gas-phase dissociative electron attachment e⁻ + MoCp(NH2)2 → Mo(NH2)2⁻ + Cp
functional: B2GP-PLYP-D3(BJ)//ωB97X-D3(BJ)
remark: not checked against measurements; a ground state's spin is unsure; spin-contaminated
0 K thermochemical limit for the reaction: 3.15 eV

gas-phase dissociative electron attachment e⁻ + HfCpCl3 → HfCl3⁻ + Cp
functional: ωB97M-V//ωB97X-D3(BJ)
remark: not checked against measurements
0 K thermochemical limit for the reaction: 3.22 eV

the gas-phase dissociative ionization e⁻ + BH(OMe)2 → B(OMe)2⁺ + H + 2 e⁻
functional: ωB97M-V//ωB97X-D3(BJ)
remark: not checked against measurements
0 K thermochemical limit for the reaction: 10.49 eV

dissociation of an isolated HfH2F molecule into HfH2 and F⁻ upon capture of a free electron
functional: B2GP-PLYP-D3(BJ)//ωB97X-D3(BJ)
remark: not checked against measurements; a structure keeps a stray imaginary mode
0 K thermochemical limit for the reaction: 3.80 eV

gas-phase dissociative electron attachment e⁻ + AuCl(CNMe) → Au(CNMe)⁻ (as loosely held pieces) + Cl, CNMe: methyl isocyanide
functional: r²SCAN-D4//ωB97X-D3(BJ)
remark: not checked against measurements
0 K thermochemical limit for the reaction: 3.33 eV

gas-phase dissociative ionization e⁻ + FeCpCl(CO) → FeCp(CO) + Cl⁺ + 2 e⁻
functional: PBE0-D3(BJ)//ωB97X-D3(BJ)
remark: not checked against measurements; a ground state's spin is unsure
0 K thermochemical limit for the reaction: 16.23 eV

the gas-phase dissociative electron attachment e⁻ + CFBrI → CFBr⁻ + I
functional: ωB97M-V//ωB97X-D3(BJ)
remark: not checked against measurements
0 K thermochemical limit for the reaction: -0.09 eV

gas-phase dissociative electron attachment e⁻ + Al(allyl)2 → Al(allyl) + allyl⁻
functional: CCSD(T)//ωB97X-D3(BJ)
remark: not checked against measurements
0 K thermochemical limit for the reaction: 0.69 eV

the gas-phase dissociative ionization e⁻ + GaMeI2 → GaMeI + I⁺ + 2 e⁻
functional: CCSD(T)//ωB97X-D3(BJ)
remark: not checked against measurements
0 K thermochemical limit for the reaction: 13.33 eV

gas-phase ion-pair formation e⁻ + ZnEt(NHtBu) → Zn(NHtBu)⁻ + C2H5⁺ + e⁻
functional: B2GP-PLYP-D3(BJ)//ωB97X-D3(BJ)
remark: not checked against measurements
0 K thermochemical limit for the reaction: 9.78 eV

dissociation of an isolated TiCl2I molecule into TiCl2 and I⁻ upon capture of a free electron
functional: B2GP-PLYP-D3(BJ)//ωB97X-D3(BJ)
remark: not checked against measurements
0 K thermochemical limit for the reaction: 0.16 eV

the gas-phase dissociative electron attachment e⁻ + SnMe3(NEt2) → SnMe3⁻ + NEt2
functional: B2GP-PLYP-D3(BJ)//ωB97X-D3(BJ)
remark: not checked against measurements
0 K thermochemical limit for the reaction: 1.18 eV

electron-induced loss of a singly charged chlorine cation from gas-phase Si(SiCl3)Cl2 leaving neutral Si(SiCl3)Cl and 2 free electrons
functional: CCSD(T)//ωB97X-D3(BJ)
remark: not checked against measurements
0 K thermochemical limit for the reaction: 16.28 eV

reaction RuO2(OH)2(g) + e⁻ → RuO(OH)2⁺(g) + O(g) + 2e⁻
functional: CCSD(T)//ωB97X-D3(BJ)
remark: not checked against measurements; some of this molecule's thresholds have a large triples correction
0 K thermochemical limit for the reaction: 13.50 eV

gas-phase dissociative ionization e⁻ + Fe(OH)(Me-amd) → Fe(OH) + Me-amd⁺ (rearranged) + 2 e⁻, Me-amd: N,N'-dimethylacetamidinato
functional: PBE0-D3(BJ)//ωB97X-D3(BJ)
remark: not checked against measurements; a ground state's spin is unsure
0 K thermochemical limit for the reaction: 12.14 eV

CFBrI⁻ + Cl dissociation channel of electron attachment to an isolated CFClBrI molecule
functional: B2GP-PLYP-D3(BJ)//ωB97X-D3(BJ)
remark: not checked against measurements
0 K thermochemical limit for the reaction: 0.73 eV